DFT results

We ran rev-vdW-DF2//r2SCAN+rVV10 on initially bare α-Al2O3(1-102), after replacing 4.1 O per nm² by S (1.22 nm² cell) and found that its vacuum level shift relative to the unmodified surface, referenced to the electrostatic potential deep in the slab is 1.51 eV.

We ran r2SCAN+rVV10 on tetragonal SrTiO₃(001) in a reconstructed, hydroxylated SrO-terminated form with OH shared between two Sr and lattice OH, after adsorption of 3.3 HF nm⁻² (1.21 nm² cell) and found that its vacuum level shift relative to the unmodified surface, referenced to the electrostatic potential deep in the slab is 0.59 eV.

When hydroxylated MgO(111), with 13.1 bridging OH per nm², after replacing 13.1 OH per nm² by Cl (0.92 nm² cell) is calculated with RPBE//r2SCAN+rVV10 (remark: a rebuilt layer, which a real surface needn't reach), the vacuum level shift relative to the unmodified surface, referenced to the electrostatic potential deep in the slab is 4.08 eV.

When initially bare GaN(10-10), after adsorbing 9.1 HBr per nm² (0.99 nm² cell) is calculated with HSE06//r2SCAN+rVV10 (remark: a rebuilt layer, which a real surface needn't reach), the vacuum level shift relative to the unmodified surface, referenced to the electrostatic potential deep in the slab is 1.97 eV.